sodalite-type Sr4Al6O12Se, mobile holes (h⁺) | r²SCAN + spin-orbit coupling (remark: The holes are so heavy that they may hop rather than move in bands, which the calculation assumes) | highest power factor over relaxation time (300 K) 2.2 ×10¹⁰ W/(m K² s) | highest power factor over relaxation time (600 K) 1.2 ×10¹⁰ W/(m K² s) | highest power factor over relaxation time (900 K) 0.87 ×10¹⁰ W/(m K² s)